formula  system  method  remark  result
freestanding (111)-oriented Hf₀.₅Zr₀.₅O₂ thin film 5 cation layers thick, cut from the ferroelectric orthorhombic Pca2_1 phase  polar axis c, Hf and Zr in alternate planes, with 2 H2O taken up on each face and 1 × (H⁺ taken off on the positive face and H⁺ added on the negative face) per 45 Å² cell  r2SCAN+rVV10  not checked against measurements  mean bond length of O bound to 3 cations (at the polarization's negative face) 2.11 Å; mean Bader charge of O bound to 3 cations (at the polarization's negative face) -1.32 e; mean bond length of O bound to 4 cations (at the polarization's negative face) 2.19 Å; mean Bader charge of O bound to 4 cations (at the polarization's negative face) -1.35 e; mean bond length of OH bound to 1 cation (at the polarization's negative face) 2.10 Å; mean Bader charge of OH bound to 1 cation (at the polarization's negative face) -0.68 e
a free-standing (112) film of 8 cation layers cut from tetragonal (P42/nmc) HfO2  indexed on a 3.6 × 3.6 × 5.2 Å cell, with 3 H2O taken up on each face per 36 Å² cell  r2SCAN+rVV10  not checked against measurements; it may have no barrier to the lower form; only metastable  mean bond length of O bound to 3 cations (at the surface) 2.06 Å; mean Bader charge of O bound to 3 cations (at the surface) -1.31 e; mean bond length of OH bound to 1 cation (at the surface) 2.00 Å; mean Bader charge of OH bound to 1 cation (at the surface) -0.67 e; mean bond length of OH bound to 2 cations (at the surface) 2.16 Å; mean Bader charge of OH bound to 2 cations (at the surface) -0.68 e
freestanding (001)-oriented ZrO₂ thin film 6 cation layers thick, cut from the ferroelectric orthorhombic Pca2_1 phase  polar axis c, with 2 × (O added as a peroxide) on each face per 27 Å² cell, faces named by its polarization as cut  r2SCAN+rVV10  not checked against measurements; the film left that phase as it relaxed, and what it became depends on the search  mean bond length of O bound to 3 cations (at the polarization's negative face) 2.07 Å; mean Bader charge of O bound to 3 cations (at the polarization's negative face) -1.30 e; mean bond length of O bound to 4 cations (at the polarization's negative face) 2.24 Å; mean Bader charge of O bound to 4 cations (at the polarization's negative face) -1.37 e; mean bond length of peroxide O bound to 1 cation (at the polarization's negative face) 2.02 Å; mean Bader charge of peroxide O bound to 1 cation (at the polarization's negative face) -0.51 e